First-principles data

* SrCl2F8 (space group I422): derived from diffusion Monte Carlo on cohesion (with LDA's fixed nodes) and from the RPA on formation and cohesion (on r²SCAN's orbitals) shortfall of the RPA's cohesive energy 0.05 eV per atom